Computed values

r2SCAN gives trigonal Al1 Ga1 In1 N3 (space group P3m1) (P = 10 GPa) a wavenumber of the lowest-lying optical phonon at the Brillouin zone centre (negative if imaginary) of 90.37 1/cm, a directionally averaged lattice thermal conductivity κL at 300 K of 80.92 W/m-K, a κph(300 K) perpendicular to the c axis of 98.25 W/m-K, a κL,c(300 K) of 46.26 W/m-K and an average lattice thermal conductivity of the isotopically pure crystal at 300 K of 83.86 W/m-K.

LDA predicts that cubic Ca1 H6 Ir1 Rb1 (space group F4̄3m) has a wavenumber of the lowest-lying optical phonon at the Brillouin zone centre (negative if imaginary) of 105.0 1/cm, an ε∞ (isotropic average) of 3.964, a polarization-averaged long-wavelength refractive index of 1.991 and an optical anisotropy Δn (ne − no) of 0.000.

PBEsol gives orthorhombic Ag2 Pd1 Sn1 (space group Amm2) a wavenumber of the lowest-lying optical phonon at the Brillouin zone centre (negative if imaginary) of -50.45 1/cm.

r2SCAN predicts that BaHgSe2 (space group Amm2) (-1% uniaxial strain along [100]) has a wavenumber of the lowest-lying optical phonon at the Brillouin zone centre (negative if imaginary) of 23.24 1/cm, an ε∞ (isotropic average) of 6.689 and a polarization-averaged long-wavelength refractive index of 2.586.

PBEsol gives hcp iron ([0001], [11̄00] shear strain component = +1.5%) a wavenumber of the lowest-lying optical phonon at the Brillouin zone centre (negative if imaginary) of 247.3 1/cm.

HSE06 predicts that Zr4GaSnC2 (space group P-6m2) has a wavenumber of the lowest-lying optical phonon at the Brillouin zone centre (negative if imaginary) of 70.93 1/cm.

PBEsol gives tetragonal potassium telluride (K₂Te) (space group P4/nmm) a wavenumber of the lowest-lying optical phonon at the Brillouin zone centre (negative if imaginary) of 43.60 1/cm.

SevenNet-l3i5 (machine-learned potential) gives rhombohedral Na1 O1 S1 Y1 (space group R3̄m) (in the unit cell of YAgOS) a wavenumber of the lowest-lying optical phonon at the Brillouin zone centre (negative if imaginary) of 102.0 1/cm.

HSE06 predicts that trigonal Cd3 Se2 Te1 (space group P3m1) (biaxial ε∥ = -1.5%, (0001) plane) has a wavenumber of the lowest-lying optical phonon at the Brillouin zone centre (negative if imaginary) of 19.85 1/cm.

SG4 predicts that orthorhombic Rb1 Te1 (space group Pbam) has a wavenumber of the lowest-lying optical phonon at the Brillouin zone centre (negative if imaginary) of 17.87 1/cm.

PBEsol predicts that tetragonal Co1 Gd1 Si1 (space group P4/nmm) has a wavenumber of the lowest-lying optical phonon at the Brillouin zone centre (negative if imaginary) of 101.3 1/cm.

PBEsol predicts that trigonal In2 N6 Sc3 Y1 (space group P3m1) has a wavenumber of the lowest-lying optical phonon at the Brillouin zone centre (negative if imaginary) of 76.40 1/cm.

HSEsol gives Hg2GeTe4 (space group I-4) a wavenumber of the lowest-lying optical phonon at the Brillouin zone centre (negative if imaginary) of 35.94 1/cm.

PBEsol predicts that trigonal Li1 S1 Te1 Y1 (space group P3m1) has a wavenumber of the lowest-lying optical phonon at the Brillouin zone centre (negative if imaginary) of 98.19 1/cm, an ε∞ (isotropic average) of 6.453, a polarization-averaged long-wavelength refractive index of 2.540 and an optical anisotropy Δn (ne − no) of -0.481.

r2SCAN+D3(BJ) gives trigonal sulphur (S) (space group P3₂21) a wavenumber of the lowest-lying optical phonon at the Brillouin zone centre (negative if imaginary) of 22.62 1/cm.

HSE06 gives NaAgAl2S4 (space group I-4) (+2% biaxial strain in the (001) plane) a wavenumber of the lowest-lying optical phonon at the Brillouin zone centre (negative if imaginary) of 60.73 1/cm.

HSE12s predicts that tetragonal Ag1 V1 (space group P4/nmm) (P = 16 GPa) has a wavenumber of the lowest-lying optical phonon at the Brillouin zone centre (negative if imaginary) of 148.7 1/cm.

r2SCAN gives trigonal B1 Ga1 P2 (space group P3m1) a wavenumber of the lowest-lying optical phonon at the Brillouin zone centre (negative if imaginary) of 74.52 1/cm.

PBEsol predicts that trigonal Ca1 La2 Se3 (space group P3̄m1) has a wavenumber of the lowest-lying optical phonon at the Brillouin zone centre (negative if imaginary) of 87.03 1/cm, a phonon resistivity ρph perpendicular to c at T = 300 K of 25.30 μΩ cm, a phonon-limited electrical resistivity ρc at 300 K of 77.80 μΩ cm, an electron-phonon coupling constant λ of 0.287 and an electron MFP at 300 K of 7.447 nm.

r2SCAN gives infinite-layer CaFeO₂ (space group P4/mmm) (in the unit cell of CaCuO₂) a wavenumber of the lowest-lying optical phonon at the Brillouin zone centre (negative if imaginary) of 206.3 1/cm.

MACE-MPA-0 (machine-learned potential) gives triclinic manganese(II) tungstate (MnWO₄) (space group P1̄) (remark: not the ground state) a wavenumber of the lowest-lying optical phonon at the Brillouin zone centre (negative if imaginary) of 96.60 1/cm.

PBEsol predicts that tetragonal Ac1 Ag1 O1 Se1 (space group P4/nmm) (biaxially strained by +1.5% in the (110) plane, cell otherwise fixed) has a wavenumber of the lowest-lying optical phonon at the Brillouin zone centre (negative if imaginary) of 40.73 1/cm.

PBEsol predicts that tetragonal Ag1 Cu1 Ge1 S4 Zn1 (space group I4̄) ([110], [001] shear strain component = +3.38%) has a wavenumber of the lowest-lying optical phonon at the Brillouin zone centre (negative if imaginary) of 57.27 1/cm.

r2SCAN gives Pb2ZrTiO6 (space group Cm) (-4.5% biaxial strain in the (010) plane) a wavenumber of the lowest-lying optical phonon at the Brillouin zone centre (negative if imaginary) of 19.47 1/cm.

HSE12 predicts that rhombohedral Cl6 K3 Sc1 (space group R3̄) (under uniaxial strain of +2.4% in the [0001] direction) has a wavenumber of the lowest-lying optical phonon at the Brillouin zone centre (negative if imaginary) of 53.68 1/cm.

PBEsol gives Mg4PdIn (space group I422) a wavenumber of the lowest-lying optical phonon at the Brillouin zone centre (negative if imaginary) of 90.63 1/cm.

r2SCAN gives orthorhombic Co2 La1 Lu1 Si2 (space group Imma) (under uniaxial strain of -1.2% in the [100] direction) a wavenumber of the lowest-lying optical phonon at the Brillouin zone centre (negative if imaginary) of 91.37 1/cm.

MACE-MPA-0 (machine-learned potential) predicts that trigonal Hf1 Mo1 N4 Ti2 (space group P3m1) has a wavenumber of the lowest-lying optical phonon at the Brillouin zone centre (negative if imaginary) of 95.15 1/cm.

PBEsol gives rhombohedral Ag5 Pd1 (space group R32) (in the unit cell of Ag₅In) a wavenumber of the lowest-lying optical phonon at the Brillouin zone centre (negative if imaginary) of 66.62 1/cm.

r2SCAN predicts that trigonal Cd2 Mg1 O3 (space group P3̄m1) (biaxial ε∥ = +0.75%, (0001) plane) has a wavenumber of the lowest-lying optical phonon at the Brillouin zone centre (negative if imaginary) of 97.59 1/cm, a directionally averaged lattice thermal conductivity κL at 300 K of 5.835 W/m-K, a κph(300 K) perpendicular to the c axis of 5.867 W/m-K, a κL,c(300 K) of 5.771 W/m-K and an average lattice thermal conductivity of the isotopically pure crystal at 300 K of 5.925 W/m-K.

HSE06 gives tetragonal Au1 Ca2 Cu1 N1 (space group P4/mmm) a wavenumber of the lowest-lying optical phonon at the Brillouin zone centre (negative if imaginary) of 59.18 1/cm.

PBEsol gives orthorhombic Ge1 Mg2 N4 Sn1 (space group Pmn2₁) a wavenumber of the lowest-lying optical phonon at the Brillouin zone centre (negative if imaginary) of 101.5 1/cm, an ε∞ (isotropic average) of 5.675 and a polarization-averaged long-wavelength refractive index of 2.382.